cubic Mn$_2$RuSn (space group F-43m), in the Mn$_2$FeSn lattice by r²SCAN => avg. NN distance r$_{NN}$ 2.686 Å, average Ru-site bond length (8 nearest neighbors) 2.686 Å
BeSeTeZn (space group R3m), +4.5% [1-100] uniaxial strain, lateral dimensions fixed by r²SCAN => avg. NN distance r$_{NN}$ 2.362 Å, shortest Se nearest-neighbour distance 2.234 Å, longest Se bond length in the first coordination shell 2.527 Å
Au$_3$Pt (space group P4/mmm), in the NiAu$_3$ lattice by r²SCAN => avg. NN distance r$_{NN}$ 2.756 Å, average Pt-site bond length (12 nearest neighbors) 2.805 Å
As$_3$Ga$_7$P$_2$Sb$_2$ (space group R3m), in the In$_7$P$_2$As$_3$Sb$_2$ lattice by r²SCAN => avg. NN distance r$_{NN}$ 2.612 Å, average Ga-site bond length (4 nearest neighbors) 2.678 Å
ordered MnIn$_{0.5}$Al$_{0.5}$ (space group P4/mmm), in the Mn$_2$InGa lattice by PBEsol => avg. NN distance r$_{NN}$ 2.634 Å, average Al-site bond length (12 nearest neighbors) 2.654 Å
aluminum nitride (space group Fm-3m), sheared by +3.6% between the [110] and [001] axes by r²SCAN => avg. NN distance r$_{NN}$ 2.017 Å, shortest N nearest-neighbour distance 2.017 Å, longest N bond length in the first coordination shell 2.017 Å
Ba$_3$La (space group P-6m2), in the Ba$_3$Sr lattice by PBEsol => avg. NN distance r$_{NN}$ 4.112 Å, average La-site bond length (12 nearest neighbors) 4.173 Å
Rb2I2BrCl (space group Cm), +2.25% shear strain between [001] and [010] by r²SCAN => avg. NN distance r$_{NN}$ 3.079 Å, shortest Rb nearest-neighbour distance 3.323 Å, longest Rb bond length in the first coordination shell 3.886 Å
ScSi2 (space group I41/amd), on the lattice of YSi2 by PBEsol => avg. NN distance r$_{NN}$ 2.569 Å, average Sc-site bond length (12 nearest neighbors) 3.060 Å
AuLaSi$_2$ (space group R-3m), in the LaRhSi$_2$ lattice by r²SCAN => avg. NN distance r$_{NN}$ 2.630 Å, average Au-site bond length (6 nearest neighbors) 2.514 Å
LaPdPt$_4$ (space group Cmmm), in the LaPdNi$_4$ lattice by r²SCAN => avg. NN distance r$_{NN}$ 2.528 Å, mean radius of the first coordination shell around the platinum site 2.599 Å
ScRu2GeP (space group I4mm), on the lattice of LaRu2GeP by r²SCAN => avg. NN distance r$_{NN}$ 2.514 Å, average Sc-site bond length (18 nearest neighbors) 3.341 Å
CdPb$_5$S$_2$Se$_4$ (space group P1) by r²SCAN => avg. NN distance r$_{NN}$ 2.856 Å, length of lattice vector a 6.171 Å, length of lattice vector b 7.367 Å, c 8.515 Å, average Pb-site bond length (4 nearest neighbors) 3.000 Å
ordered Zr$_{0.5}$Ti$_{0.5}$ZnSi$_2$ (space group P4mm), in the ZrTiCu$_2$Si$_4$ lattice by r²SCAN => avg. NN distance r$_{NN}$ 2.568 Å, average Zn-site bond length (12 nearest neighbors) 2.701 Å
AuNiYZn (space group R3m), (0001) plane strained biaxially by +2.25%, remaining dimensions unchanged by r²SCAN => avg. NN distance r$_{NN}$ 2.642 Å, shortest Ni nearest-neighbour distance 2.532 Å, longest Ni bond length in the first coordination shell 3.106 Å
NaAgIn2S4 (space group I-4) by HSE06 => avg. NN distance r$_{NN}$ 2.518 Å, length of lattice vector a 6.100 Å, c 11.10 Å, average In-site bond length (4 nearest neighbors) 2.472 Å
BeHg2Zn2Se5 (space group I-4m2), +2.4% uniaxial strain along [100], other dimensions held by HSE06 => avg. NN distance r$_{NN}$ 2.473 Å, shortest Zn nearest-neighbour distance 2.475 Å, longest Zn bond length in the first coordination shell 2.499 Å
AgAuNi$_2$ (space group Fm-3m), in the Ni$_2$AuSn lattice by r²SCAN => avg. NN distance r$_{NN}$ 2.658 Å, average Ag-site bond length (8 nearest neighbors) 2.658 Å
potassium orthovanadate (space group I-42m), (001) plane strained biaxially by +2%, remaining dimensions unchanged by r²SCAN => avg. NN distance r$_{NN}$ 2.086 Å, shortest O nearest-neighbour distance 1.725 Å, longest O bond length in the first coordination shell 1.725 Å
IInO$_6$Sr (space group P312), in the RaInO$_6$I lattice by r²SCAN => avg. NN distance r$_{NN}$ 2.032 Å, average Sr-site bond length (6 nearest neighbors) 2.740 Å
AuNbTi (space group P4/nmm), +2.4% [100] uniaxial strain, lateral dimensions fixed by r²SCAN => avg. NN distance r$_{NN}$ 2.782 Å, shortest Nb nearest-neighbour distance 2.815 Å, longest Nb bond length in the first coordination shell 3.419 Å
Cl$_4$LiY (space group C2/m), +2% [010] uniaxial strain, lateral dimensions fixed by HSE06+D3 => avg. NN distance r$_{NN}$ 2.617 Å, shortest Li nearest-neighbour distance 2.628 Å, longest Li bond length in the first coordination shell 2.670 Å
CuLa$_2$Sr (space group P4mm), in the SrLa$_2$Ag lattice by PBEsol => avg. NN distance r$_{NN}$ 3.275 Å, average Cu-site bond length (8 nearest neighbors) 3.208 Å
Br$_5$ILi$_2$Te (space group Cm), +2% [100] uniaxial strain, lateral dimensions fixed by HSE06+D3 => avg. NN distance r$_{NN}$ 2.668 Å, shortest I nearest-neighbour distance 2.844 Å, longest I bond length in the first coordination shell 3.062 Å